{"formula": "6H-BaFeO3", "case": "Cl_{Fe} defect (site 2 of 2), 1/6 substitution", "xc": "r2SCAN meta-GGA", "mean density of states in a window of roughly ±0.4 eV centred on E_F [states/eV per atom]": 0.245, "spin polarization P close to the Fermi level [%]": 8.70, "net spin magnetic moment per cell [μB]": 19.56, "maximum spin magnetic moment on a single atom [μB]": 3.843}
{"formula": "Ni2AgTe3", "sg": "P-3m1", "case": "I substituting for Te, 1 in 18", "xc": "r2SCAN meta-GGA", "mean density of states in a window of roughly ±0.4 eV centred on E_F [states/eV per atom]": 0.258}